Computed values

According to HSE06, ZnCd<sub>5</sub>S<sub>2</sub>SeTe<sub>3</sub> (space group Cm, #8) has an energy of mixing from Cd6S2SeTe3 and Zn6S2SeTe3 in the Cm structure of 7.565 meV/atom.